Computed values

- Co11Pb3Si2 (P4/mmm, No. 123): PBEsol+DMFT maximum long-time d-shell magnetic moment in the paramagnetic phase 1.635 μ_B, highest instantaneous on-site magnetic moment of the d electrons 1.828 μ_B, quasiparticle mass enhancement 3.294